Calculated properties

Q: What does PBEsol give for a neutral Y interstitial in Y2ScGa9 (P4/mmm) (24-atom cell)?
A: The N(E) within ~0.4 eV of EF is 0.409 states/eV per atom.

Q: What does HSE06 give for CaPdAlSi2 (I-4m2)?
A: The N(E) within ~0.4 eV of EF is 0.173 states/eV per atom.

Task: estimate the HSE06 result for Au2SiSb5Se6 (P1) (close pair).
Answer: N(E) within ~0.4 eV of EF 0.278 states/eV per atom

Task: estimate the PBEsol result for a Nb_{Cu} center in La2CuO4 (lanthanum cuprate) (Cmce) (1 in 4).
Answer: N(E) within ~0.4 eV of EF 0.023 states/eV per atom

Task: estimate the LDA result for a neutral Cu-on-Ta antisite in TaCu2Zn3 (P4/mmm) (24-atom cell).
Answer: N(E) within ~0.4 eV of EF 0.368 states/eV per atom

Task: estimate the vdW-DF result for Hf4TaSe10 (C2/m).
Answer: N(E) within ~0.4 eV of EF 0.284 states/eV per atom

Task: estimate the HSE06 result for a Ni_{Co} center in ScFeCo2C (P4/mmm) (1 in 12).
Answer: N(E) within ~0.4 eV of EF 0.211 states/eV per atom, spin polarization P close to the Fermi level -3.61 %, net μ_spin per cell 29.05 μ_B and highest spin moment of any atom 2.475 μ_B

Task: estimate the r2SCAN result for Co2Sn3 (P63/mmc).
Answer: N(E) within ~0.4 eV of EF 0.787 states/eV per atom

Q: What does r2SCAN give for a V_{Ga}⁰ center (6-fold site) in Ba4Ga2O (P21/m) (28-atom cell)?
A: The N(E) within ~0.4 eV of EF is 0.707 states/eV per atom.

Task: estimate the r2SCAN result for ZrGe (zirconium monogermanide) (C2/c).
Answer: N(E) within ~0.4 eV of EF 0.358 states/eV per atom

Task: estimate the MS-B86bl result for an Au_{Sn}⁰ center (next to 4 Au, 3 Sb and 3 Sn) in Au2InSn2Sb (R3m) (24-atom cell).
Answer: N(E) within ~0.4 eV of EF 0.373 states/eV per atom

Q: What does AM05 give for Co2Ga3Sn (Fmm2)?
A: The N(E) within ~0.4 eV of EF is 0.632 states/eV per atom.

Q: What does HISS give for Ir2Ni8Zn (C2/m)?
A: The N(E) within ~0.4 eV of EF is 0.619 states/eV per atom.

Task: estimate the rev-vdW-DF2 result for a neutral Al vacancy (next to 6 Al and 6 Cu) in η2-AlCu (C2/m) (30-atom cell).
Answer: N(E) within ~0.4 eV of EF 0.234 states/eV per atom

Q: What does HSE06 give for a neutral Ga vacancy (site 2 of 2) in InGa2B2Sb5 (Cm) (30-atom cell)?
A: The N(E) within ~0.4 eV of EF is 0.196 states/eV per atom.

Task: estimate the rVV10 result for Ru substituting for Nb (site 2 of 2) in NbSe2 (P63/mmc) (1 in 16).
Answer: N(E) within ~0.4 eV of EF 0.538 states/eV per atom